Simulation summary

At the DFT (r2SCAN) level, GaBiO<sub>4</sub> (P2/c) shows a formation energy from the elements of -1.36 eV/atom.

At the r²SCAN+rVV10 level, Bi<sub>3</sub>SrRaK<sub>3</sub>S<sub>8</sub> (R-3m) shows an ionisation energy of a hydrogen-like donor of 2.2 meV, a donor Bohr radius of 50.9 Å and an effective static dielectric constant seen by a point charge of 75.5.

At the DFT (r2SCAN) level, GaZn<sub>3</sub>Ir<sub>2</sub>Li<sub>2</sub>(211) surface (Pn-3m) shows a γ<sub>surf</sub> of 1.51 J m⁻².

At the DFT (r2SCAN) level, ScMn<sub>4</sub>N<sub>5</sub> (I4/m) shows a calculated electronic band gap of 0.00 eV.

According to DFT (r2SCAN), orthorhombic CZSiS(110) surface has a γ<sub>surf</sub> of 0.34 J m⁻².

At the DFT (r2SCAN) level, ZnCu<sub>4</sub>AgO<sub>8</sub> (I-4m2) shows a formation energy from the elements of -0.65 eV/atom.

At the r²SCAN+rVV10 level, ordered Mg<sub>0.25</sub>Zn<sub>2.75</sub>Ni<sub>2</sub>Ge (Imm2) shows a formation energy from the elements of -0.23 eV/atom.

At the DFT (r2SCAN) level, hafnium digermanide (HfGe<sub>2</sub>) (I4<sub>1</sub>/amd) shows a formation energy from the elements of -0.48 eV/atom.